Simulation summary

r2SCAN run on amorphous Ga-Zn oxide (Ga:Zn = 1:2), O atom (bonded to 4 Zn; 2.66 Å from the defect) at interstitial H (charge -1; as H on metal; nearest metals Zn at 1.7 Å, Zn at 1.8 Å, Zn at 1.9 Å, Zn at 2.6 Å and Zn at 3.3 Å) (remark: such values missed their lab check; a learned potential made the glass; usually not the lowest form at this charge) finished: C_Q(¹⁷O) = 2.57 MHz, asymmetry parameter η of the electric field gradient tensor = 0.56
HSE06 on r2SCAN geometries run on amorphous Ga-Zn oxide (Ga:Zn = 5:1), O atom (bonded to 2 Ga and 1 Zn; 2.38 Å from the defect) at an O vacancy holding one H (charge -1; as H on metal; the missing O was bonded to 2 Ga and 2 Zn; nearest metals Zn at 1.6 Å, Ga at 1.8 Å, Ga at 2.1 Å, Zn at 2.2 Å and Ga at 3.2 Å) (remark: such values missed their lab check; a learned potential made the glass; metals trap two of the electrons) finished: C_Q(¹⁷O) = 5.81 MHz
HSE06 on r2SCAN geometries run on a-Ga2O3, O atom (bonded to 4 Ga; to 3 Ga without the defect; 2.29 Å from the defect) at interstitial H (charge -1; as H on metal; nearest metals Ga at 1.6 Å, Ga at 1.8 Å, Ga at 2.8 Å, Ga at 2.8 Å and Ga at 3.0 Å) (remark: such values missed their lab check; a learned potential made the glass; usually not the lowest form at this charge; includes a lasting rearrangement of the glass) finished: C_Q(¹⁷O) = 2.66 MHz
HSE06 on r2SCAN geometries run on amorphous In-Ga-Zn-O (In:Ga:Zn = 10:1:1), O atom (bonded to 4 In at 2.09 to 2.25 Å), quenched sample no. 5, free of defects (remark: such values missed their lab check; a learned potential made the glass) finished: C_Q(¹⁷O) = -2.24 MHz